- Ca4P2Te (Pnma): r2SCAN enthalpy of formation -1.53 eV atom⁻¹